DFT results

r2SCAN gives an ordered alloy formed by replacing 1 out of every 8 Ga atoms with Ge in GaAs [F$\bar{4}$3m] (neutral Ga$_7$GeAs$_8$ supercell, space group F$\bar{4}$3m, (111)[11$\bar{2}$] shear, all other stress components relaxed) a true shear stress τ at γ = 21% of 3.92 GPa, a true shear stress τ at γ = 24.5% of 4.42 GPa, a true shear stress τ at γ = 28% of 4.83 GPa, a true shear stress τ at γ = 31.5% of 5.17 GPa, a true shear stress τ at γ = 35% of 5.40 GPa and a true shear stress τ at γ = 38.5% of 5.57 GPa. r2SCAN gives BAs [F-43m] (under a constant hydrostatic pressure of 4 GPa, in shear on (111) along [11-2], other stresses relaxed, stress and strain counted from the hydrostatic state) a true shear stress τ at γ = 21% of 17.6 GPa, a true shear stress τ at γ = 24.5% of 18.7 GPa, a true shear stress τ at γ = 28% of 19.7 GPa, a true shear stress τ at γ = 31.5% of 20.2 GPa, a true shear stress τ at γ = 35% of 20.9 GPa and a true shear stress τ at γ = 38.5% of 21.2 GPa. RPBE predicts that Ag3Sn [Pmmn] (D0a structure, axes b < c < a, in shear on (010) along [001], other stresses relaxed) has a true shear stress τ at γ = 1.4% of 0.34 GPa, a true shear stress τ at γ = 3.5% of 0.81 GPa, a true shear stress τ at γ = 7% of 1.41 GPa, a true shear stress τ at γ = 8.8% of 1.60 GPa, a true shear stress τ at γ = 9.6% of 1.66 GPa and a true shear stress τ at γ = 10.5% of 1.68 GPa. r2SCAN predicts that tetragonal ZrAl$_3$ [I4/mmm] (D0_23, relaxed (010)[100] shear) has a true shear stress τ at γ = 1.4% of 1.56 GPa, a true shear stress τ at γ = 3.5% of 3.87 GPa, a true shear stress τ at γ = 7% of 7.59 GPa, a true shear stress τ at γ = 10.5% of 10.8 GPa, a true shear stress τ at γ = 14% of 13.6 GPa and a true shear stress τ at γ = 17.5% of 15.7 GPa. PBEsol predicts that cubic NbN [Fm$\bar{3}$m] (pure shear stress on the (111) plane in the [$\bar{1}$$\bar{1}$2] direction) (remark: in r2SCAN the structure is unstable, or nearly so, even before it's strained) has a true shear stress τ at γ = 35% of 24.6 GPa. PBEsol predicts that cubic CoAl [Pm$\bar{3}$m] (sheared along [001] on (110) with all other stress components relaxed to a constant 2 GPa hydrostatic tension, stress and strain in excess of their hydrostatic values) has a true shear stress τ at γ = 21% of 21.1 GPa, a true shear stress τ at γ = 24.5% of 21.9 GPa, a true shear stress τ at γ = 28% of 22.0 GPa and a true shear stress τ at γ = 31.5% of 21.5 GPa. RPBE predicts that hexagonal Co [P6$_3$/mmc] (pure shear stress on the (10$\bar{1}$0) plane in the [0001] direction) has a true shear stress τ at γ = 9.6% of 5.68 GPa and a true shear stress τ at γ = 10.5% of 5.30 GPa. PBEsol gives Ti2AlC [P63/mmc] (MAX-phase structure, in shear on (0001) along [2-1-10], other stresses relaxed) a true shear stress τ at γ = 15.8% of 10.5 GPa and a true shear stress τ at γ = 17.5% of 9.69 GPa. PBEsol predicts that cubic CdSe [F$\bar{4}$3m] (pure shear stress on the (111) plane in the [1$\bar{1}$0] direction) has a true shear stress τ at γ = 1.4% of 0.15 GPa, a true shear stress τ at γ = 3.5% of 0.39 GPa, a true shear stress τ at γ = 7% of 0.75 GPa, a true shear stress τ at γ = 10.5% of 1.09 GPa, a true shear stress τ at γ = 14% of 1.39 GPa and a true shear stress τ at γ = 17.5% of 1.63 GPa. RPBE gives cubic TiN [Fm$\bar{3}$m] (pure shear stress on the (111) plane in the [11$\bar{2}$] direction) (remark: past the first instability in r2SCAN) a true shear stress τ at γ = 17.5% of 29.7 GPa, a true shear stress τ at γ = 21% of 33.7 GPa, a true shear stress τ at γ = 24.5% of 36.7 GPa, a true shear stress τ at γ = 28% of 38.7 GPa, a true shear stress τ at γ = 31.5% of 40.3 GPa and a true shear stress τ at γ = 35% of 41.6 GPa. r2SCAN predicts that cubic Ni [Fm$\bar{3}$m] (pure shear stress on the (110) plane in the [001] direction) has a true shear stress τ at γ = 1.4% of 2.08 GPa, a true shear stress τ at γ = 3.5% of 5.18 GPa, a true shear stress τ at γ = 7% of 10.2 GPa, a true shear stress τ at γ = 10.5% of 14.8 GPa and a true shear stress τ at γ = 14% of 19.0 GPa. PBEsol predicts that cubic ZnTe [F$\bar{4}$3m] (pure shear stress on the (111) plane in the [$\bar{1}$$\bar{1}$2] direction) has a true shear stress τ at γ = 21% of 4.74 GPa, a true shear stress τ at γ = 24.5% of 5.46 GPa, a true shear stress τ at γ = 28% of 6.01 GPa, a true shear stress τ at γ = 31.5% of 6.33 GPa, a true shear stress τ at γ = 35% of 6.39 GPa and a true shear stress τ at γ = 36.8% of 6.28 GPa. PBEsol gives Al3Sc [Pm-3m] (L12 structure, under a constant hydrostatic pressure of 4 GPa, in shear on (111) along [11-2], other stresses relaxed, stress and strain counted from the hydrostatic state) a true shear stress τ at γ = 1.4% of 1.21 GPa, a true shear stress τ at γ = 3.5% of 2.91 GPa, a true shear stress τ at γ = 7% of 5.26 GPa, a true shear stress τ at γ = 10.5% of 6.79 GPa, a true shear stress τ at γ = 12.2% of 7.18 GPa and a true shear stress τ at γ = 14% of 7.32 GPa. r2SCAN predicts that hexagonal WC [P$\bar{6}$m2] (WC-type, (11$\bar{2}$0)[0001] shear, other stress components relaxed) has a true shear stress τ at γ = 1.4% of 4.44 GPa, a true shear stress τ at γ = 3.5% of 11.0 GPa, a true shear stress τ at γ = 7% of 21.3 GPa, a true shear stress τ at γ = 10.5% of 30.2 GPa, a true shear stress τ at γ = 14% of 37.1 GPa and a true shear stress τ at γ = 17.5% of 40.8 GPa. r2SCAN gives hexagonal SiC [P6$_3$mc] (polytype 6H, shear plane (0001), shear direction [1$\bar{1}$00], other σ$_{ij}$ = 0) a true shear stress τ at γ = 1.4% of 2.46 GPa, a true shear stress τ at γ = 3.5% of 6.11 GPa, a true shear stress τ at γ = 7% of 12.0 GPa, a true shear stress τ at γ = 10.5% of 17.5 GPa, a true shear stress τ at γ = 14% of 22.4 GPa and a true shear stress τ at γ = 17.5% of 26.4 GPa. r2SCAN predicts that an ordered alloy formed by replacing 1 out of every 16 Ge atoms with P in Ge [Fd$\bar{3}$m] (neutral Ge$_{15}$P supercell, space group F$\bar{4}$3m, (111)[11$\bar{2}$] shear, all other stress components relaxed) has a true shear stress τ at γ = 21% of 4.74 GPa, a true shear stress τ at γ = 24.5% of 5.18 GPa, a true shear stress τ at γ = 28% of 5.41 GPa, a true shear stress τ at γ = 31.5% of 5.44 GPa, a true shear stress τ at γ = 35% of 5.54 GPa and a true shear stress τ at γ = 38.5% of 5.66 GPa. PBEsol gives cubic CoSi [P2$_1$3] (B20 structure, relaxed shear on (001) along [110]) a true shear stress τ at γ = 21% of 21.6 GPa, a true shear stress τ at γ = 22.8% of 22.2 GPa, a true shear stress τ at γ = 23.6% of 22.3 GPa and a true shear stress τ at γ = 24.1% of 22.1 GPa. PBEsol gives an ordered alloy formed by replacing 1 out of every 8 In atoms with Be in InP [F$\bar{4}$3m] (neutral In$_7$BeP$_8$ supercell, space group F$\bar{4}$3m, (111)[11$\bar{2}$] shear, all other stress components relaxed) a true shear stress τ at γ = 1.4% of 0.30 GPa, a true shear stress τ at γ = 3.5% of 0.73 GPa, a true shear stress τ at γ = 7% of 1.41 GPa, a true shear stress τ at γ = 10.5% of 2.03 GPa, a true shear stress τ at γ = 14% of 2.57 GPa and a true shear stress τ at γ = 17.5% of 3.03 GPa. r2SCAN gives cubic InSb [F$\bar{4}$3m] (pure shear stress on the (111) plane in the [$\bar{1}$$\bar{1}$2] direction) a true shear stress τ at γ = 21% of 4.11 GPa, a true shear stress τ at γ = 24.5% of 4.59 GPa, a true shear stress τ at γ = 28% of 4.81 GPa, a true shear stress τ at γ = 31.5% of 4.78 GPa and a true shear stress τ at γ = 35% of 4.24 GPa. r2SCAN gives IrO2 [P42/mnm] (rutile-type structure, in shear on (010) along [001], other stresses relaxed) (remark: run without spin, though a magnetic state lies lower at the highest stress) a true shear stress τ at γ = 42% of 39.6 GPa. RPBE predicts that TiSi2 [P6222] (C40 structure, in shear on (11-21) along [-12-1-3], other stresses relaxed) has a true shear stress τ at γ = 21% of 13.8 GPa, a true shear stress τ at γ = 24.5% of 14.5 GPa, a true shear stress τ at γ = 28% of 14.3 GPa and a true shear stress τ at γ = 31.5% of 7.40 GPa. RPBE predicts that hexagonal CrSi$_2$ [P6$_2$22] (C40, [1$\bar{1}$00](11$\bar{2}$1) shear, all other σ$_{ij}$ = 0) has a true shear stress τ at γ = 21% of 21.9 GPa, a true shear stress τ at γ = 22.8% of 21.8 GPa and a true shear stress τ at γ = 24.5% of 20.7 GPa. r2SCAN gives cubic PtAl$_2$ [Fm$\bar{3}$m] (fluorite phase, (111)[11$\bar{2}$] shear deformation with the remaining strain components free to relax) a true shear stress τ at γ = 1.4% of 0.58 GPa, a true shear stress τ at γ = 3.5% of 1.49 GPa, a true shear stress τ at γ = 7% of 3.18 GPa, a true shear stress τ at γ = 10.5% of 5.08 GPa and a true shear stress τ at γ = 14% of 6.59 GPa. PBEsol predicts that cubic CdTe [F$\bar{4}$3m] (pure shear stress on the (001) plane in the [100] direction) has a true shear stress τ at γ = 21% of 4.11 GPa, a true shear stress τ at γ = 24.5% of 4.71 GPa, a true shear stress τ at γ = 25.4% of 4.82 GPa, a true shear stress τ at γ = 26.2% of 4.82 GPa, a true shear stress τ at γ = 26.7% of 4.77 GPa and a true shear stress τ at γ = 27.1% of 4.40 GPa.